Calculated properties

optB86b-vdW on r2SCAN geometries predicts that Cr in solid solution in rhodium aluminide in Pm-3m, #221 (rich limits set by the pure elements or spontaneous vacancies, ignoring other compounds) (remark: the same calculation in r2SCAN missed its lab check; this route is in doubt) has a Q (V_Rh mechanism, equilibrium, Rh-rich, from the most stable site) of 7.17 eV and an activation energy for Rh-vacancy-mediated diffusion at equilibrium under Al-rich conditions, referenced to the most stable site of 3.30 eV.